First-principles data

When Ga2Sb4N3As3 (Pmm2) is calculated with DFT-PBEsol, the calculated band-gap energy is 0.00 eV.

When Hf2ReS3Te3 (P3m1) is calculated with rVV10, the elastic constant C33 is 42.82 GPa, the elastic constant C44 is 9.52 GPa and the VRH Poisson's ratio is 0.271.

When ScZr2PdCu2Al3 (Amm2) is calculated with DFT-PBEsol, the intrinsic resistivity at 300 K is 51.2 μΩ·cm.

We ran DFT-PBEsol on Ga5P2AsSb2 (R3m) (remark: without LO-TO splitting) and found that its highest phonon wavenumber at q = 0 (without LO–TO splitting) is 353 1/cm.

We ran vdW-DF-cx on Sc3In2Al2N7 (R-3m) and found that its me* is 0.39 m_0.

When SnSi2Ge3 (Cm) is calculated with PET-OMAD-S (machine-learned potential), the formation energy from the elements is 0.05 eV per atom.

We ran rev-vdW-DF2 on Au4Mg3In5 (P-43m) and found that its average volume per atom is 23.3 Å³ per atom.

We ran DFT-PBEsol on Cs2PbBr2At2 (I4/mmm) (at 1.5 GPa) and found that its lowest zone-centre optic mode frequency (negative when imaginary) is 18.94 1/cm and its mean clamped-ion dielectric constant is 4.776.

We ran DFT-HSE06 on IrPd3In4 (P4/mmm) (remark: doubtful: it includes the strain energy of another functional's geometry) and found that its formation energy from the elements is -0.59 eV per atom.

We ran DFT-r2SCAN on W2AlGaS8 (Cm) (+4.5% shear, axes [010] and [100]) (remark: doubtful: the gap is so narrow that the bands may be crossed or inverted) and found that its calculated minimum vertical band gap is 0.599 eV.

We ran DFT-PBEsol on CdZn3SeTe3 (Amm2) ((010)-plane biaxial strain: -0.5%) and found that its strain-induced change in total energy is 0.400 meV atom⁻¹ and its ⟨σ∥⟩ (tension positive) is -0.459 GPa.

When Li3MoO3F3 (R3) (under 4.5 GPa pressure) is calculated with HSE06+BSE, the binding energy Eb of the lowest-energy direct exciton is 2.840 eV, the energy of the first bright exciton is 4.177 eV and the n_BSE(589 nm) is 1.823.